We ran r²SCAN on tetragonal GaZn4Mg5 [#123] and found that its calculated bandgap is 0.00 eV.
We ran r²SCAN on Ca2UPuP4 [P2/m] and found that its calculated bandgap is 0.00 eV.
We ran HSE06 on Rb2Bi2Ga2O7 [P-3m1] and found that its calculated bandgap is 4.54 eV.
When tetragonal Sc2BaSb2O [#123] is calculated with HSE06, the calculated bandgap is 0.00 eV.
We ran HSE06 on monoclinic UCa2Rb2Se6 [#12] and found that its calculated bandgap is 2.11 eV.
When orthorhombic Na2IO4H [#31] is calculated with HSE06, the calculated bandgap is 5.02 eV.
We ran HSE06 on tetragonal strontium hafnate (SrHfO3) [#99] and found that its calculated bandgap is 5.36 eV. Experimentally, SrHfO3 (cubic perovskite, Pm-3m) has a band gap of 6.1 eV.
We ran GW (G0W0 from r2SCAN) on In2F3 [C2/m] and found that its calculated bandgap is 2.66 eV.
We ran HSE06 on PrB2O4Cl [P-1] (remark: 4f levels left out) and found that its calculated bandgap is 6.60 eV.
We ran r²SCAN on monoclinic Pt2IrCoLa8 [#10] and found that its calculated bandgap is 0.00 eV.
When cubic MoTl2LiF6 [#225] is calculated with r2SCAN+U, the calculated bandgap is 3.50 eV.
We ran r²SCAN on tetragonal Zr2As3Se [#99] and found that its calculated bandgap is 0.00 eV.
When monoclinic ScY3As4 [#13] is calculated with HSE06, the calculated bandgap is 0.00 eV.
When 6H-CoBa3Sb2O9 is calculated with HSE06, the calculated bandgap is 3.58 eV.
When orthorhombic Mo6VNb [#38] is calculated with r²SCAN, the calculated bandgap is 0.00 eV.
When RbCrMo2O8 [P-3m1] is calculated with HSE06, the calculated bandgap is 4.20 eV.
When tetragonal MgCu2SbSe4 [#121] is calculated with r2SCAN+rVV10, the calculated bandgap is 0.00 eV.
We ran HSE06 on tetragonal AuRb4OBr [#107] and found that its calculated bandgap is 1.52 eV.
When Cs2PuI2Cl4 [I4/mmm] is calculated with r2SCAN+rVV10, the calculated bandgap is 0.75 eV.
When monoclinic ScPdZnO4 [#15] is calculated with HSE06, the calculated bandgap is 1.63 eV.
We ran r²SCAN on orthorhombic Zn5Sr2Ge3 [#72] and found that its calculated bandgap is 0.00 eV.
When monoclinic Ga4Pt7La3 [#12] is calculated with r²SCAN, the calculated bandgap is 0.00 eV.
We ran r2SCAN+rVV10 on monoclinic ScAgKCl5 [#15] and found that its calculated bandgap is 3.02 eV.
We ran r2SCAN+rVV10 on monoclinic BiRbFr2Cl6 [#14] and found that its calculated bandgap is 4.45 eV.